DFT results

Crystal, Space group, System, Functional, Remark, Result
gas-phase reaction Mo(NMe2)4 + NH3 → Mo(NH2)(NMe2)3 + HNMe2, -, -, transition-state theory on r2SCAN-D4//PBE0-D3(BJ), not checked against measurements; the barrier from the reactants' complex may be much higher, log10 of the rate per molecule in s⁻¹ under 100 Pa of the co-reactant (200 °C) -3.7; log10 of the rate per molecule in s⁻¹ under 100 Pa of the co-reactant (300 °C) -2.7; log10 of the rate per molecule in s⁻¹ under 100 Pa of the co-reactant (400 °C) -1.9
gas-phase reaction Al(C2H5)2(acac) → AlH(C2H5)(acac) + C2H4, -, acac: acetylacetonate, r2SCAN-D4//PBE0-D3(BJ), not checked against measurements, reaction enthalpy at 298 K 128.2 kJ/mol
"(Zn, Sb) co-doped rutile TiO2 with 1 Zn and 2 Sb on Ti sites in 8 formula units", -, "most stable configuration found, fully relaxed cell, orthorhombic Imm2, parent rutile axes with a ≤ b, monodomain, constant strain, T = 0 K", GGA-PBEsol, "the same calculation in r2SCAN+rVV10 missed its lab check; the cell is polar, so this may be a frozen ferroelectric's response; its symmetry isn't settled; one mode may be slightly unstable; undoped rutile TiO2 comes out much too soft", permittivity between fields of ±1 MV/cm (along b) 121; polarization induced by 1 MV/cm (along b) 10.62 μC/cm²; energy density stored at 1 MV/cm (along b) 3.51 J/cm³
Na3AgIn2, "Fd-3m, #227", r2SCAN-optimized geometry, GGA-PBEsol, -, ballistic conductance per area (across the (001) plane) 0.220 ×10¹⁵ S/m²; ballistic conductance per area (across the (110) plane) 0.223 ×10¹⁵ S/m²; ballistic conductance per area (across the (111) plane) 0.213 ×10¹⁵ S/m²
clean W(110) surface, -, "surface W atom (bonded to 10 W, and to 3 O of the adsorbate; 0.1 Å below the adsorbate-free surface's top heavy atom) beside intact adsorbed RuO4, θ = 0.88 nm⁻²", r2SCAN ΔSCF on r2SCAN+rVV10 geometries, "its lab check passed, but had no case like this; partly dissociated, with a bond stretched by over 18%; at best metastable, as a reacted form is lower", "core-level W 4f7/2 binding energy (from the Fermi level, calibrated to one measured line) 31.67 eV; core-level W 4f7/2 binding-energy shift (relative to the substrate's own line) 0.28 eV; initial-state part of the W 4f7/2 shift (relative to the substrate's own line) 0.37 eV; final-state (screening) part of the W 4f7/2 shift (relative to the substrate's own line) -0.09 eV"
amorphous InGaZnO_x (In/Ga/Zn molar ratio 3/2/1), -, "O atom (bonded to 3 In and 1 Ga; 2.74 Å from the defect) at interstitial H (charge +1; as a hydroxyl; nearest metals Ga at 2.4 Å, In at 2.6 Å, Zn at 2.6 Å, Ga at 2.8 Å and In at 3.1 Å)", HSE06 on r2SCAN geometries, such values missed their lab check; a learned potential made the glass, quadrupole coupling C_Q of ¹⁷O -2.63 MHz
reaction RuCp2(g) → Ru(s) + 5 C2H2(g), -, -, rev-vdW-DF2, "this method missed its lab check, putting depositions too far uphill", electronic reaction energy 10.55 eV; reaction free energy with each gas at 1 bar (200 °C) 6.73 eV; reaction free energy with each gas at 1 bar (300 °C) 6.02 eV; reaction free energy with each gas at 1 bar (400 °C) 5.30 eV
elementary step SiF3N(CH3)2* + * → N(CH3)2* + SiF3* on tetragonal WSi2(112) with Si termination, -, -, optB88-vdW//rev-vdW-DF2, the same calculation in rev-vdW-DF2 missed its lab check, activation barrier from the adsorbed reactant 0.66 eV; energy of the transition state relative to the gas-phase reactant -0.24 eV
gaseous Cu(nacnac)(CNMe), -, "CNMe: methyl isocyanide, nacnac: N,N'-dimethyl-2,4-pentanediiminato", PBE0-D3(BJ), -, dipole moment 4.62 D; HOMO energy -4.77 eV; calculated HOMO-LUMO gap 4.36 eV; zero-point energy 632.7 kJ/mol; standard entropy at 298 K 551 J/(mol K); harmonic wavenumber of the strongest infrared band 2261 cm-1
Co (cobalt), "Fm-3m, #225", "freestanding 0.4 nm thick membrane with (111) surface orientation, made, 2-layer slab", GGA-PBEsol, -, largest atomic magnetic moment 1.67 μB; net sum of the atomic magnetic moments (per 2-atom cell) 3.34 μB
C2H4* dissociation to 2 CH2* on Mo(111), -, -, optB88-vdW//rev-vdW-DF2, the same calculation in rev-vdW-DF2 missed its lab check, activation barrier from the adsorbed reactant 1.00 eV; energy of the transition state relative to the gas-phase reactant -0.48 eV
Ta, Im-3m, "jump of one solute Ti atom into a neighboring Ta vacancy, 2.86 Å jump with fractional vector 0.5, 0.5, 0.5", RPBE + a wind-force scattering model, the same calculation in r2SCAN missed its lab check; its sign is often wrong in transition metals, "electron-wind coefficient K, the wind's effective charge times the resistivity (negative if pushed along the electron flow) (current along the jump) 56 μΩ cm"